- non-crystalline Ge0.46Se0.54: r2SCAN (remark: a learned potential made the glass) static dielectric constant 17.777
- non-crystalline Ti0.43La0.31Ta0.21Nb0.05O1.98: r2SCAN (remark: a learned potential made the glass) static dielectric constant 24.689
- non-crystalline Ge0.05As0.14Sb0.28Se0.53: r2SCAN (remark: a learned potential made the glass) static dielectric constant 19.834
- non-crystalline Hf0.76Sc0.14Si0.1O1.93: r2SCAN (remark: a learned potential made the glass) static dielectric constant 18.119
- non-crystalline In0.2Ge0.06Sb0.21Se0.53: r2SCAN (remark: a learned potential made the glass) static dielectric constant 25.552
- amorphous Hf54Al21Sc15Mg10 oxide: r2SCAN (remark: a learned potential made the glass) static dielectric constant 17.550
- non-crystalline silicon aluminum boron oxynitride (Al/(Si+Al+B) = 0.24, B/(Si+Al+B) = 0.2, N/(N+O) = 0.49): r2SCAN (remark: a learned potential made the glass) static dielectric constant 6.382
- non-crystalline silicon lanthanum oxynitride (La/(Si+La) = 0.12, N/(N+O) = 0.75): r2SCAN (remark: a learned potential made the glass) static dielectric constant 10.427
- non-crystalline Al0.6Y0.4O1.5: r2SCAN (remark: a learned potential made the glass) static dielectric constant 13.259
- non-crystalline In0.49Sn0.36Ga0.15Ox: r2SCAN (remark: a learned potential made the glass) static dielectric constant 17.167
- non-crystalline Zr0.6La0.21Ta0.19O1.99: r2SCAN (remark: a learned potential made the glass) static dielectric constant 21.914
- non-crystalline Ge0.2As0.08Te0.72: r2SCAN (remark: a learned potential made the glass) static dielectric constant 23.891
- non-crystalline La0.42Zr0.39Hf0.19O1.79: r2SCAN (remark: a learned potential made the glass) static dielectric constant 23.779
- non-crystalline silicon calcium aluminum oxynitride (Ca/(Si+Ca+Al) = 0.27, Al/(Si+Ca+Al) = 0.2, N/(N+O) = 0.23): r2SCAN (remark: a learned potential made the glass) static dielectric constant 8.662
- amorphous Sn59In36Zn5 oxide: r2SCAN (remark: a learned potential made the glass) static dielectric constant 15.763
- non-crystalline Ge0.05Te0.66Se0.29: r2SCAN+rVV10 (remark: a learned potential made the glass) static dielectric constant 44.1
- non-crystalline Al0.85Si0.15O1.57: r2SCAN (remark: a learned potential made the glass) static dielectric constant 8.495
- non-crystalline silicon boron oxynitride (B/(Si+B) = 0.12, N/(N+O) = 0.8): r2SCAN (remark: a learned potential made the glass) static dielectric constant 7.807
- amorphous Al62Ta23Mg15 oxide: r2SCAN (remark: a learned potential made the glass) static dielectric constant 11.413
- non-crystalline Al0.79B0.21Ox: r2SCAN (remark: a learned potential made the glass) static dielectric constant 7.142
- non-crystalline Sn0.51Ga0.38Zn0.11O1.7: r2SCAN (remark: a learned potential made the glass) static dielectric constant 12.979
- amorphous Si59Al35B6 oxynitride with 34% N: r2SCAN (remark: a learned potential made the glass) static dielectric constant 7.343
- non-crystalline Zn0.71In0.29Ox: r2SCAN (remark: a learned potential made the glass) static dielectric constant 13.270
- non-crystalline silicon boron oxynitride (B/(Si+B) = 0.26, N/(N+O) = 0.68): r2SCAN (remark: a learned potential made the glass) static dielectric constant 6.591